Simulation summary

Calculations on SiMe3(NHSiMe3) adsorbed on bare Ti(0001) (coverage 0.84 per nm², intact) with r²SCAN+rVV10 (remark: the slab's magnetism is unchecked; the slab's magnetism is probably much exaggerated; at best metastable, as a reacted form is lower in r2SCAN+rVV10) yield a shortest C_ads–Ti_surf bond distance of 2.74 angstrom, a shortest N_ads–Ti_surf bond distance of 2.42 angstrom, a largest change in Si-N bond length on adsorption of 0.066 angstrom, a largest change in N-H bond length on adsorption of 0.020 angstrom and a largest change in C-H bond length on adsorption of 0.016 angstrom. With r²SCAN+rVV10, we obtain for SiMe4 adsorbed on chlorinated rutile TiO2(110), with 2.6 terminal Cl and 2.6 bridging Cl per nm² (intact molecule, surface coverage 0.87 nm^-2) (remark: at best metastable, as a reacted form is lower in r2SCAN+rVV10) a shortest C_ads–Ti_surf bond distance of 2.82 angstrom and a largest change in Si-C bond length on adsorption of 0.028 angstrom.